Simulation summary

crystal, symmetry, theory, result
Ti4MnSb2, I4/mcm, DFT-r2SCAN, (ρλ)_max (worst transport axis) 76.3 ×10⁻¹⁶ Ω m²; spin polarization of the current 76 %
Ni4Rh3Ir, C2/m, DFT-r2SCAN, (ρλ)_max (worst transport axis) 6.77 ×10⁻¹⁶ Ω m²; spin polarization of the current 2 %
Ca2Pd2P, C2/c, DFT-r2SCAN, (ρλ)_max (worst transport axis) 88.5 ×10⁻¹⁶ Ω m²
LaRuGa, C2/m, DFT-r2SCAN, (ρλ)_max (worst transport axis) 31.7 ×10⁻¹⁶ Ω m²
GdNiBC, P4/nmm, DFT-r2SCAN, (ρλ)_max (worst transport axis) 31.3 ×10⁻¹⁶ Ω m²; spin polarization of the current 21 %
LaY2Pd4Ga2, C2/m, DFT-r2SCAN, (ρλ)_max (worst transport axis) 23.1 ×10⁻¹⁶ Ω m²
Ti2PtAl, Immm, DFT-r2SCAN, (ρλ)_max (worst transport axis) 21.4 ×10⁻¹⁶ Ω m²
Li4CrU3S8, C2/m, DFT-r2SCAN, (ρλ)_max (worst transport axis) 978 ×10⁻¹⁶ Ω m²; spin polarization of the current 100 %
BaCr2S3, Cmcm, DFT-r2SCAN, (ρλ)_max (worst transport axis) 279 ×10⁻¹⁶ Ω m²
YPt5Al, P4/mmm, DFT-r2SCAN, (ρλ)_max (worst transport axis) 16.0 ×10⁻¹⁶ Ω m²
Nb6Mo5Ru, Immm, DFT-r2SCAN, (ρλ)_max (worst transport axis) 10.2 ×10⁻¹⁶ Ω m²
LiMn3Se2S4, P-3m1, r2SCAN+rVV10, (ρλ)_max (worst transport axis) 56.5 ×10⁻¹⁶ Ω m²; spin polarization of the current 90 %
Rh7Ga3, C2/m, DFT-r2SCAN, (ρλ)_max (worst transport axis) 29.4 ×10⁻¹⁶ Ω m²
Y4GaGe3, Pmm2, DFT-r2SCAN, (ρλ)_max (worst transport axis) 67.7 ×10⁻¹⁶ Ω m²
Pd6GeSb, P4/mmm, DFT-r2SCAN, (ρλ)_max (worst transport axis) 20.8 ×10⁻¹⁶ Ω m²
BaRh2Ga2, Fddd, DFT-r2SCAN, (ρλ)_max (worst transport axis) 375 ×10⁻¹⁶ Ω m²
Pd8Si2As, C2/m, DFT-r2SCAN, (ρλ)_max (worst transport axis) 19.5 ×10⁻¹⁶ Ω m²
Cs3PaPu2Se6, C2/m, r2SCAN+rVV10, (ρλ)_max (worst transport axis) 539 ×10⁻¹⁶ Ω m²; spin polarization of the current 100 %
ScZrCSe, P63mc, DFT-r2SCAN, (ρλ)_max (worst transport axis) 129 ×10⁻¹⁶ Ω m²
MgNi15Ge4, P4/mmm, DFT-r2SCAN, (ρλ)_max (worst transport axis) 46.7 ×10⁻¹⁶ Ω m²; spin polarization of the current 25 %
Nb2MnRu3, P6_3/mmc, DFT-r2SCAN, (ρλ)_max (worst transport axis) 20.2 ×10⁻¹⁶ Ω m²
ScNb5Ru6, P2/m, DFT-r2SCAN, (ρλ)_max (worst transport axis) 14.6 ×10⁻¹⁶ Ω m²
ScCo3Ge2, P6/mmm, DFT-r2SCAN, (ρλ)_max (worst transport axis) 23.9 ×10⁻¹⁶ Ω m²
SrPdZnGe2, I-4m2, DFT-r2SCAN, (ρλ)_max (worst transport axis) 16.6 ×10⁻¹⁶ Ω m²